Formula & Case & Method & Remark & Outward kinetic energy left to the O once it has escaped (estimated after a recoil of 11.66 eV) [eV] & Outward kinetic energy left to the O once it has escaped (estimated after a recoil of 13.89 eV) [eV] \\
\hline
hydroxylated monoclinic-HfO$_2$(001) slab with 7.6 nm⁻² bridging OH & recoil ejection of O from the surface, momentum imparted along the outward normal to O lying 0.78 Å below the uppermost atom and held to the surface by 2 O-Hf bonds, 1.06 nm² surface cell at 0 K & r2SCAN molecular dynamics & not checked against measurements & 0.64 & 3.00 \\